As3Ga5P2 (R3m) was studied in DFT (PBEsol), where its CBM effective mass equals 0.07 m_0.